Computed values

We ran r2SCAN on In impurity in NbC (space group Fm-3m) (chemical-potential range limited by precipitation of the pure elements or by vacancies forming spontaneously, without other compounds as competing phases) (remark: not checked against measurements; this route is in doubt) and found that its activation energy for interstitial diffusion at equilibrium under Nb-rich conditions, referenced to the most stable site is 10.80 eV and its activation energy for interstitial diffusion at equilibrium under C-rich conditions, referenced to the most stable site is 10.87 eV.
When the reaction Zr(CH3O)(MeCp)* → Zr(CH3O)* + (MeCp)* on Al-terminated D023-ZrAl3(110) is calculated with harmonic transition-state theory on rev-vdW-DF2 (remark: this method missed its lab check on barriers; DFT didn't follow the whole path; the saddle is mainly another motion than the bond's breaking), the decadic logarithm of the forward rate coefficient in s⁻¹ at 200 °C is -5.5, the decadic logarithm of the forward rate coefficient in s⁻¹ at 300 °C is -2.0, the decadic logarithm of the forward rate coefficient in s⁻¹ at 400 °C is 0.5 and the log10 of the reverse rate coefficient in s⁻¹ per surface site at 300 °C, for unit coverages of the reacting species is 7.9.
We ran r2SCAN on HSE06 geometries on the C–C complex (C_N–C_N) in BN (space group F-43m) (charge -1, spin 1/2, about C2v symmetry, nucleus: C with 4 B at 1.56 to 1.62 Å, part of the defect and with the most spin, mean of 2 alike) (remark: in a test radical the isotropic part was over 25% off the all-electron value) and found that its isotropic HFCC for ¹³C is 46.5 MHz and its dipolar ¹³C hyperfine coupling constant T (A∥ = a_iso + 2T) is 30.6 MHz.
We ran r2SCAN+rVV10 on the band of the antisymmetric N-H stretch of weakly hydrogen-bonded NH2 bonded to Si (mixed with the symmetric N-H stretch of hydrogen-bonded NH2 bonded to Si; one mode per cell) at the reacting site before the step N-H* + HfCl4 → N-HfCl3* + HCl on amorphous Si3N4 with surface NH2 (4.3 nm⁻²) and NH (4.3 nm⁻²) (1.2 nm² supercell) (remark: such values missed their lab check in r2SCAN+rVV10; one small patch, and a learned potential made the glass) and found that its harmonic frequency is 3517 cm-1.
We ran r2SCAN on Rh interstitial in a-ZrO2 (q = +3, average of the lowest-energy sites of the cells) (remark: a learned potential made the glass) and found that its q_Bader(Rh) is 1.33 e and its N↑ − N↓ is 0.0 Bohr magnetons.
When Cr replacing In (Cr_In) in GaInZnO4 (space group R3m) (ordered configuration, charge state 0, spin S = 3/2, n_def = 1 × 10²⁰ cm⁻³) is calculated with PBEsol (partly with r2SCAN force constants) + T-matrix and Boltzmann transport (remark: the same calculation in r2SCAN missed its lab check; leaves out scattering by the defect's spin or reorientation; the real, disordered material conducts heat much less well), the average phonon-defect scattering rate at 0.5 THz due to force-constant changes only is 0.0029 ns⁻¹, the average phonon-defect scattering rate at 1 THz due to force-constant changes only is 0.046 ns⁻¹, the average phonon-defect scattering rate at 1.5 THz due to force-constant changes only is 0.26 ns⁻¹ and the average phonon-defect scattering rate at 3 THz due to force-constant changes only is 14 ns⁻¹.
When the reaction SiH3Br* → SiH3* + Br* on Si/Ti-terminated C54-TiSi2(131) (axes a < b < c) is calculated with harmonic transition-state theory on rev-vdW-DF2 (remark: this method missed its lab check on barriers; the saddle has no imaginary mode on a rigid slab; it probably has a faster way to split; the saddle is mainly another motion than the bond's breaking), the decadic logarithm of the forward rate coefficient in s⁻¹ at 200 °C is 8.1, the decadic logarithm of the forward rate coefficient in s⁻¹ at 300 °C is 8.9, the decadic logarithm of the forward rate coefficient in s⁻¹ at 400 °C is 9.5, the log10 of the reverse rate coefficient in s⁻¹ per surface site at 300 °C, for unit coverages of the reacting species is -0.8 and the log10 of the fraction of gas-phase collisions with the surface that lead to reaction at 300 °C is 0.0.
When Au on Si's site near the interface of SiO2 on Si0.75Ge0.25(001) strained to Si (3.6 Å deep in Si0.75Ge0.25, measured from interface 1) is calculated with HISS (remark: one site in one model; one charge is only metastable), the (+1/0) charge transition level above the VBM of Si0.75Ge0.25 is -0.05 eV and the (-1/-2) charge transition level above the VBM of Si0.75Ge0.25 is 1.51 eV.
We ran BEEF-vdW on rev-vdW-DF2 geometries on an ordered monolayer of the phosphonic acid C6H7O3P (R-PO(OH)2 → RPO3* + H2, R = phenyl) on uncoated NiAl(110) substrate (remark: not checked against measurements; a small difference, which magnifies errors; at one density or more, the molecules pull a cation off the surface, and may etch it) and found that its grafting energy per additional molecule between grafting densities of 3.46 and 4.33 nm⁻² (negative = favourable) is 0.1 eV.
When the ligand transfer F* + TiBr4 → Br* + TiFBr3, which hands Br to a top La atom (originally bonded to 9 F) on LaF3 (0001) (surface unit cell of 1.33 nm²) is calculated with r2SCAN+rVV10 (remark: other bonds change too), the new bromine–lanthanum bond length in the product is 3.08 Å.
We ran LAK on r2SCAN geometries on an In atom (bonded to 4 O; 3.25 Å from the defect) at an O vacancy with one H 4.0 Å away (charge -1; as H on metal; the missing O was bonded to 4 Zn; the metals nearest to the vacant site are In at 1.9 Å, Zn at 2.0 Å, Zn at 2.0 Å, Zn at 2.0 Å and In at 3.2 Å) in amorphous oxide of In and Zn in the atomic ratio 1:5 (remark: such values missed their lab check, which had only other elements; a learned potential made the glass; it may ionize in a larger cell; metals trap two of the electrons, and in HSE06 such forms are almost never as stable as charge +1) and found that its QCC C_Q for In-115 is 162 MHz.
When an O atom (bonded to 4 Zn; 2.99 Å from the defect) at an O vacancy (charge +2; the missing O was bonded to 1 In, 1 Ga and 2 Zn; nearest metals Zn at 2.6 Å, In at 2.6 Å, Ga at 2.7 Å, Zn at 2.8 Å and Ga at 3.2 Å) in amorphous InGaZnO_x (In/Ga/Zn molar ratio 1/1/4) is calculated with HSE06 on r2SCAN geometries (remark: such values missed their lab check; a learned potential made the glass), the nuclear quadrupole coupling constant C_Q of ¹⁷O is 1.99 MHz.